{"compound": "monolayer of MoS2, then modified (added O: 0.7 per nm²)", "system": "recoil ejection of O from the surface, T = 0 K, cell area A = 1.40 nm², outward recoil ⊥ surface, outermost O bound to 1 surface S", "method": "r2SCAN+rVV10 on r2SCAN geometries", "remark": "not checked against measurements", "single-point removal energy of neutral O with no geometry optimization [eV]": 3.43}
{"compound": "Ta-doped 2H-WSe2 (P63/mmc) with 4.17% of W sites substituted (6.7×10²⁰ cm⁻³)", "system": "bulk layered material, ordered neutral dopants, lattice constants fixed at pristine r2SCAN+rVV10 values, SOC neglected", "method": "HSE06 on r2SCAN+rVV10 geometries", "remark": "not checked against measurements; the sampled k-points may miss some valleys", "distance of E_F below the VB edge [eV]": 0.276, "conduction band minimum relative to the Fermi level [eV]": 1.703}
{"compound": "amorphous Al2O3 with 7.2 OH per nm²", "system": "reaction Hf(MeCp)2Me(OMe) → Hf(MeCp)2(OMe)* + Me* (Hf(MeCp)2Me(OMe) = methoxo(methyl)bis(methylcyclopentadienyl)hafnium), 2.22 nm² cell, gas at 10 Pa", "method": "transition-state theory on r2SCAN+rVV10", "remark": "this method missed its lab check on sticking probabilities; includes a rearrangement of the surface; one patch of a glass that a learned potential made; other bonds change too; the product can fall back, so it assumes a further step that takes 1 s; the slab has a lower form; with estimated vibrations", "lg(r_net / s⁻¹) per site, competing pathways excluded, T = 150 °C": -9.9, "lg(r_net / s⁻¹) per site, competing pathways excluded, T = 250 °C": -11.6, "lg(r_net / s⁻¹) per site, competing pathways excluded, T = 350 °C": -12.7, "lg(r_net / s⁻¹) per site, competing pathways excluded, T = 450 °C": -13.5}
{"compound": "cluster of 5 Fe atoms on the bare monoclinic HfO2(-111) surface", "system": "before reaction with the surface", "method": "rev-vdW-DF2", "remark": "the same calculation in r2SCAN+rVV10 missed its lab check; the flat form isn't level", "energy of the heaped or upright form less the flat-lying form [eV]": -0.60}
{"compound": "MeSO3H adsorbed on Si0.5Ge0.5(100)-(2×1), with one H on each dimer atom", "system": "coverage 0.82 × 10¹⁴ cm⁻², molecular state", "method": "r2SCAN+rVV10", "remark": "not checked against measurements; one random arrangement of the alloy", "adsorption energy, negative when adsorption is favourable [eV]": -0.45}
{"compound": "low-density non-crystalline SiO2", "system": "one N2 molecule, most stable site in a single supercell, center 3.26 Å from the nearest unperturbed host atom, shortest guest–host distance d(N–O) = 3.26 Å, static", "method": "r2SCAN+rVV10", "remark": "the glass is a bond-switching model", "maximum guest harmonic frequency in the frozen-host approximation [cm-1]": 2500, "2nd highest harmonic normal-mode frequency of the gas species with the glass network fixed [cm-1]": 90, "3rd highest harmonic vibrational wavenumber of the guest in the rigid glass [cm-1]": 70, "4th highest harmonic normal-mode frequency of the gas species with the glass network fixed [cm-1]": 60, "5th highest harmonic normal-mode frequency of the gas species with the glass network fixed [cm-1]": 50, "6th highest harmonic normal-mode frequency of the gas species with the glass network fixed [cm-1]": 40}
{"compound": "Si–C bond cleavage in the low-k organosilicate cluster model Si(OSiH3)3–CH3 by two HF molecules in aqueous solution", "system": "1 M pre-complexed etchant, +3 explicit H2O, associative route", "method": "ωB97M-V/C-PCM//B3LYP-D4", "remark": "this method missed its lab check; the change with temperature is unreliable", "common logarithm of the transition-state theory (TST) rate per bond per second with 1 molar pre-associated etchant at 80 °C": -17.1}
{"compound": "a-In–Ga–Zn–O with cation ratio In:Ga:Zn = 4:2:3", "system": "nearest metal to an H on metal at interstitial H (charge -1)", "method": "LAK on r2SCAN geometries", "remark": "such values missed their lab check, which had only other elements; a learned potential made the glass; some sites include a lasting rearrangement of the glass; most sites probably have a lower form", "mean absolute ¹¹⁵In NQCC (C_Q) for 14 sites occupied by In [MHz]": 239, "lower end of the range of ¹¹⁵In C_Q magnitudes at 14 indium sites [MHz]": 87, "magnitude of the ¹¹⁵In NQCC C_Q, highest of 14 In-occupied sites [MHz]": 430, "¹¹⁵In C_Q magnitude std. dev. (1σ, 14 In sites) [MHz]": 100, "size of the quadrupole coupling C_Q of ¹¹⁵In (mean over the 6 sites where it's bonded to 4 O and 1 H) [MHz]": 298, "size of the quadrupole coupling C_Q of ¹¹⁵In (mean over the 8 sites where it's bonded to 5 O and 1 H) [MHz]": 195}
{"compound": "the reaction CH3CH2CH2CH2* → CH3CH2CHCH2* + H* on Rh(211)", "method": "harmonic transition-state theory on RPBE//rev-vdW-DF2", "lg(k_fwd/s⁻¹) at 200 °C": 11.5, "lg(k_fwd/s⁻¹) at 300 °C": 11.7, "lg(k_fwd/s⁻¹) at 400 °C": 11.9, "base-10 logarithm of the per-site reverse rate constant in s⁻¹ at 300 °C and unit coverages": 8.1}
{"compound": "a-In2O3", "system": "In atom (bonded to 5 O; 3.17 Å from the defect) at an O vacancy holding one H (charge -1; as H on metal; the missing O was bonded to 3 In; nearest metals In at 2.1 Å, In at 2.4 Å, In at 2.5 Å, In at 3.2 Å and In at 3.6 Å)", "method": "LAK on r2SCAN geometries", "remark": "such values missed their lab check, which had only other elements; a learned potential made the glass; it may ionize in a larger cell; metals trap two of the electrons, and in HSE06 such forms are almost never as stable as charge +1; includes a lasting rearrangement of the glass", "¹¹⁵In C_Q [MHz]": 186}
{"compound": "the reaction Al(C2H5)I2* → Al(C2H5)I* + I* on Al-terminated Al3Ti(110)", "method": "rev-vdW-DF2", "remark": "this method puts whole depositions too far uphill", "reaction energy relative to isolated adsorbed species, without coadsorbate interactions [eV]": 0.03}
{"compound": "the reaction CH2* + O* → CH* + OH* on Ru(10-15)", "method": "harmonic transition-state theory on rev-vdW-DF2", "remark": "this method missed its lab check on barriers", "lg(k_f/s⁻¹) at 200 °C, site-normalised, unit coverages": -0.1, "lg(k_f/s⁻¹) at 300 °C, site-normalised, unit coverages": 2.3, "lg(k_f/s⁻¹) at 400 °C, site-normalised, unit coverages": 3.9, "base-10 logarithm of the per-site reverse rate constant in s⁻¹ at 300 °C and unit coverages": 0.5}